Simulation summary

Task: estimate the SG4 result for SrGa₂S₂Se₂ in Cccm, no. 66.
Answer: formation energy from the elements -1.08 eV atom⁻¹

Task: estimate the PBEsol result for EuPd2Pt2Ag in Imm2.
Answer: lowest q = 0 optical phonon frequency ν_opt (minus sign if imaginary) 59.42 cm^-1

Q: What does PET-MAD-S 1.6 (machine-learned potential) give for TiTaSi₂ in P2/m, no. 10?
A: The lowest q = 0 optical phonon frequency ν_opt (minus sign if imaginary) is -177.9 cm^-1.

Task: estimate the r²SCAN result for YScAu₂Ge₂ in P3m1, no. 156 (+0.8% biaxial strain in the (0001) plane).
Answer: lowest q = 0 optical phonon frequency ν_opt (minus sign if imaginary) 67.89 cm^-1

Q: What does MACE-MPA-0 (machine-learned potential) give for RhPdNi₂Ge₂ in P4mm, no. 99?
A: The average volume per atom is 13.6 Å³/atom.

Q: What does PBEsol give for CaSn₂S₃ in P-3m1, no. 164?
A: The average electron effective mass is 0.19 mₑ.

Q: What does PBEsol give for InGaBAlAs4 in Pm?
A: The bulk elastic modulus is 73 GPa.

Q: What does PET-OMAD-S (machine-learned potential) give for CsCl-type RhMg?
A: The G_Hill is 62.63 GPa, the Hill-averaged Young's modulus is 160.4 GPa, the elastic constant C11 is 180.0 GPa, the elastic constant C12 is 92.37 GPa, the elastic constant C44 is 79.57 GPa and the isotropic Poisson ratio (VRH) is 0.280.

Task: estimate the PBEsol result for YInF₆ in Fm-3m, no. 225 (remark: doubtful).
Answer: hole conductivity effective mass (directional harmonic mean) 3.874 mₑ

Q: What does r2SCAN+rVV10 give for Rh₄Co in I4/m, no. 87?
A: The average volume per atom is 13.2 Å³/atom.

Q: What does PBEsol give for YLaAl₄ in F-43m, no. 216?
A: The theoretical band-gap energy is 0.00 eV.

Task: estimate the PBEsol result for Cs2PbBr4 in C2/m (-1% biaxial strain in the (010) plane).
Answer: ΔE vs. the undeformed cell 0.669 meV per atom and average in-plane stress (σxx + σyy)/2 (tensile > 0) -0.281 GPa